Formula  Symmetry  System  Theory  Remark  Result
Se$_4$Te$_2$Zr$_3$  P3m1  F$_{\mathrm{i}}^{0}$ defect, 36-atom cell  rVV10  -  D(E) averaged from about 0.4 eV below to about 0.4 eV above E$_F$ 0.224 states/eV per atom
Cr3Si-type GeV$_3$  -  -  DFT (r2SCAN)  -  D(E) averaged from about 0.4 eV below to about 0.4 eV above E$_F$ 1.196 states/eV per atom
CdLaLiP$_2$  Pmmm  Ga$_{\mathrm{Cd}}$ defect, 25% Ga  DFT (PBEsol)  -  D(E) averaged from about 0.4 eV below to about 0.4 eV above E$_F$ 0.285 states/eV per atom
rocksalt zirconium nitride  -  Vac$_{\mathrm{Zr}}^{0}$ defect, 32-atom cell  r2SCAN+SOC  -  D(E) averaged from about 0.4 eV below to about 0.4 eV above E$_F$ 0.313 states/eV per atom
HfN$_6$Zr$_5$  P$\bar{6}$m2  C$_{\mathrm{N}}$ defect (site 1 of 3), 16.7% C  vdW-DF-cx  -  D(E) averaged from about 0.4 eV below to about 0.4 eV above E$_F$ 0.264 states/eV per atom
YNi2Si2  I4/mmm  Al substituting for Si, 1 in 10  DFT (PBEsol)  -  D(E) averaged from about 0.4 eV below to about 0.4 eV above E$_F$ 0.613 states/eV per atom
Ir$_3$O$_8$Ru  Cmmm  Sb$_{\mathrm{Ir}}$ defect (site 2 of 2), 1 in 6  DFT (LDA)  -  D(E) averaged from about 0.4 eV below to about 0.4 eV above E$_F$ 0.415 states/eV per atom
Co$_3$RuSi$_8$  Pm$\bar{3}$m  -  DFT (PBE)  -  D(E) averaged from about 0.4 eV below to about 0.4 eV above E$_F$ 0.460 states/eV per atom
NiPd  P$\bar{6}$m2  -  SCAN  -  D(E) averaged from about 0.4 eV below to about 0.4 eV above E$_F$ 1.146 states/eV per atom; spin polarisation in the vicinity of the Fermi level -75.01 %; max. atomic spin moment m$_s$ 0.972 Bohr magnetons
NiSi$_2$Ti  P4/mmm  Nb$_{\mathrm{Ti}}$ defect, 1 in 8  DFT (PBE)  -  D(E) averaged from about 0.4 eV below to about 0.4 eV above E$_F$ 0.503 states/eV per atom
1T-TiTe2  P-3m1  -  vdW-DF-cx  -  D(E) averaged from about 0.4 eV below to about 0.4 eV above E$_F$ 0.533 states/eV per atom
ε-Ag$_3$Sn  -  Zn$_{\mathrm{Ag}}$ defect (site 2 of 2), 1 in 24  WC  -  D(E) averaged from about 0.4 eV below to about 0.4 eV above E$_F$ 0.283 states/eV per atom
AsFe$_4$P  P4mm  Sn$_{\mathrm{As}}$ defect, 1 in 4  DFT (PBE)  not the ground state  D(E) averaged from about 0.4 eV below to about 0.4 eV above E$_F$ 0.967 states/eV per atom; net spin magnetisation per cell 25.91 Bohr magnetons; max. atomic spin moment m$_s$ 2.480 Bohr magnetons
NbSe$_4$W  P$\bar{6}$m2  Sb$_{\mathrm{W}}$ defect, 1 in 4  optB88-vdW  doubtful: the cells may differ in a second way, such as a distortion that only some of them made, so their differences needn't come from the stated change  D(E) averaged from about 0.4 eV below to about 0.4 eV above E$_F$ 0.511 states/eV per atom
Hf$_2$N$_5$Zr$_3$  Immm  -  DFT (PBEsol)  -  D(E) averaged from about 0.4 eV below to about 0.4 eV above E$_F$ 0.300 states/eV per atom
C$_4$Hf$_3$Zr  R$\bar{3}$m  -  PW91  -  D(E) averaged from about 0.4 eV below to about 0.4 eV above E$_F$ 0.152 states/eV per atom
B2 AuY  -  -  DFT (PBE)  -  D(E) averaged from about 0.4 eV below to about 0.4 eV above E$_F$ 0.674 states/eV per atom
NbTe$_4$W  -  Nb$_{\mathrm{Te}}^{0}$ defect (next to 2 Nb and 1 W) in a sheet, 36-atom cell  DFT (r2SCAN)  -  D(E) averaged from about 0.4 eV below to about 0.4 eV above E$_F$ 0.430 states/eV per atom
tantalum disulfide  -  Nb$_{\mathrm{Ta}}$ defect in a sheet, 8.33% Nb  RPBE  -  D(E) averaged from about 0.4 eV below to about 0.4 eV above E$_F$ 0.434 states/eV per atom
MoS$_4$Te$_4$W$_3$  Pm  Br$_{\mathrm{S}}$ defect (site 2 of 4), 1 in 8  DFT (LDA)  -  D(E) averaged from about 0.4 eV below to about 0.4 eV above E$_F$ 0.317 states/eV per atom
TiMoS2Se2  P3m1  -  DFT (LDA)  -  D(E) averaged from about 0.4 eV below to about 0.4 eV above E$_F$ 0.260 states/eV per atom
InO$_3$V  Pnma  -  DFT (r2SCAN)  -  D(E) averaged from about 0.4 eV below to about 0.4 eV above E$_F$ 0.331 states/eV per atom; spin polarisation in the vicinity of the Fermi level 97.70 %; max. atomic spin moment m$_s$ 1.511 Bohr magnetons
NbWS3Se  P3m1  neutral H interstitial, 24-atom cell  PBE+D3(BJ)  -  D(E) averaged from about 0.4 eV below to about 0.4 eV above E$_F$ 0.280 states/eV per atom
TiSnS3Se  Ima2  neutral Sn-on-Se antisite, 24-atom cell  DFT (PBEsol)  -  D(E) averaged from about 0.4 eV below to about 0.4 eV above E$_F$ 0.325 states/eV per atom